First-principles data

| Compound | Symmetry | System | Method | Remark | Result |
|---|---|---|---|---|---|
| Ag2 Hg1 Sn1 Te4 | Pmm2, #25 | - | PBEsol+D3(BJ) | - | density of states within about 0.4 eV of the Fermi level 0.260 states/eV per atom |
| Sc2 Si1 Te5 Y3 | C2/m, #12 | - | r2SCAN+D3(BJ) | - | density of states within about 0.4 eV of the Fermi level 0.292 states/eV per atom |
| O4 Te3 U4 | I4/mmm, #139 | uniaxial [001] strain of +4.5% | PBEsol+SOC | doubtful | density of states within about 0.4 eV of the Fermi level 1.764 states/eV per atom |
| Ge2Si11C | Imm2 | +2.4% biaxial strain in the (100) plane | AM05 | - | density of states within about 0.4 eV of the Fermi level 0.073 states/eV per atom |
| Ag3 Al1 F8 | C222, #21 | uniaxial [100] strain of -1% | r²SCAN | - | density of states within about 0.4 eV of the Fermi level 0.491 states/eV per atom; energy relative to the unstrained cell 0.261 meV/atom; uniaxial stress, positive in tension -0.292 GPa |
| Cu1 In1 O1 | R-3m, #166 | - | r²SCAN | doubtful: the average over energy may be far from the value at the Fermi level itself, and can even change the other way | density of states within about 0.4 eV of the Fermi level 0.204 states/eV per atom |
| Rh1 Sn4 | P3_121, #152 | +2% isotropic strain within the (11-20) plane | r2SCAN+SOC | - | density of states within about 0.4 eV of the Fermi level 0.305 states/eV per atom |
| Ni1 Pd1 Pt2 Zr4 | P1, #1 | - | HSE | - | density of states within about 0.4 eV of the Fermi level 0.599 states/eV per atom |
| Co1 Ir9 Ru2 | P4/mmm, #123 | under an applied pressure of 1.5 GPa | BLYP | - | density of states within about 0.4 eV of the Fermi level 1.040 states/eV per atom; spin polarisation near the Fermi level -1.15 %; largest spin moment on one atom 0.671 μB |
| Ag1 Al5 Ba1 Ni1 | C2/m, #12 | uniaxial [010] strain of -1.5% | GGA-PBEsol | - | density of states within about 0.4 eV of the Fermi level 0.327 states/eV per atom; energy relative to the unstrained cell 1.634 meV/atom; uniaxial stress, positive in tension -1.750 GPa |
| As3 Bi1 La4 Mg4 O2 | Amm2, #38 | - | r²SCAN | - | density of states within about 0.4 eV of the Fermi level 0.444 states/eV per atom; shear modulus (Hill average) 50.09 GPa; Young's modulus (Hill average) 124.0 GPa; Poisson's ratio (Hill average) 0.237; longitudinal speed of sound in a polycrystal 4.854 km/s; transverse speed of sound in a polycrystal 2.848 km/s |
| Cu5 Ni6 Ru1 | Immm, #71 | - | TM | - | density of states within about 0.4 eV of the Fermi level 1.039 states/eV per atom; spin polarisation near the Fermi level -20.74 %; largest spin moment on one atom 0.953 μB |
| Co1 Pd3 Pt3 | R3m, #160 | in the ferromagnetic phase | r²SCAN | - | density of states within about 0.4 eV of the Fermi level 1.167 states/eV per atom; spin polarisation near the Fermi level -31.16 %; largest spin moment on one atom 2.200 μB |
| Fe1 Mn1 Ni9 Pd1 | P4mm, #99 | - | LDA (VWN) | - | density of states within about 0.4 eV of the Fermi level 1.276 states/eV per atom; spin polarisation near the Fermi level -23.06 %; largest spin moment on one atom 2.953 μB |
| V4Ru8Ga3Si | Pmmm | - | r²SCAN | - | density of states within about 0.4 eV of the Fermi level 0.509 states/eV per atom |
| Cd4 Se2 Sn3 Te5 | R3m, #160 | - | r²SCAN | - | density of states within about 0.4 eV of the Fermi level 0.141 states/eV per atom |
| beta-Cu2As2O7 | - | uniaxial [001] strain of +1.6% | LDA | doubtful: the run may have ended in a false, metastable or unconverged electronic or spin state | density of states within about 0.4 eV of the Fermi level 0.396 states/eV per atom; largest spin moment on one atom 0.001 μB |
| NbNiSi | Pnma | - | r²SCAN | - | density of states within about 0.4 eV of the Fermi level 0.587 states/eV per atom |
| Pt4 S1 Te9 Zr1 | Cm, #8 | - | OFR2 | - | density of states within about 0.4 eV of the Fermi level 0.274 states/eV per atom |
| Sc3Ag2Cu | P-3m1 | - | OFR2 | - | density of states within about 0.4 eV of the Fermi level 0.847 states/eV per atom |
| Ge1 Mn1 Se4 | P2/m, #10 | ↑↓↑↓ spin stacking of (010) planes | v2-sregTM | - | density of states within about 0.4 eV of the Fermi level 0.332 states/eV per atom; largest spin moment on one atom 2.789 μB |
| Al3B4N5As2 | Imm2 | - | mBEEF | - | density of states within about 0.4 eV of the Fermi level 0.106 states/eV per atom |
| Au2 Cr1 | Pnma, #62 | - | TM | not the ground state | density of states within about 0.4 eV of the Fermi level 0.768 states/eV per atom; spin polarisation near the Fermi level 44.96 %; largest spin moment on one atom 3.573 μB |
| As3 N3 Nb4 Ta2 | Cm, #8 | - | SOGGA | - | density of states within about 0.4 eV of the Fermi level 0.271 states/eV per atom |
| C1 Ge3 Sn8 | P3m1, #156 | - | AM05 | - | density of states within about 0.4 eV of the Fermi level 0.159 states/eV per atom |
| W6Mo3Cr3C7N5 | P1 | -0.5% biaxial strain in the (001) plane | GGA-PBEsol | - | density of states within about 0.4 eV of the Fermi level 0.320 states/eV per atom; energy relative to the unstrained cell 1.188 meV/atom; mean in-plane stress, positive in tension -4.014 GPa |
| Pu1 Tl3 | Pm-3m, #221 | +4.5% isotropic strain within the (111) plane | LDA (VWN) | - | density of states within about 0.4 eV of the Fermi level 1.969 states/eV per atom; largest spin moment on one atom 5.274 μB |
| Ag9 Ni1 Ta2 | P4/mmm, #123 | - | PBEsol+SOC | doubtful | density of states within about 0.4 eV of the Fermi level 1.160 states/eV per atom |
| Hf3Si4C2Ge5 | R3m | - | LDA | - | density of states within about 0.4 eV of the Fermi level 0.461 states/eV per atom |
| Fe6 Ge4 Sc1 | R-3m, #166 | spin-parallel state | LDA | - | density of states within about 0.4 eV of the Fermi level 1.054 states/eV per atom; spin polarisation near the Fermi level -51.36 %; largest spin moment on one atom 1.426 μB |
| Al1 Cu3 In2 Ir6 | C2/m, #12 | same cell size and shape as Ag6Cu3AlIn2 | GGA-PBEsol | - | density of states within about 0.4 eV of the Fermi level 1.088 states/eV per atom |
| Ba1 Ca3 Cu2 Pd6 | R3m, #160 | - | r²SCAN | - | density of states within about 0.4 eV of the Fermi level 0.371 states/eV per atom |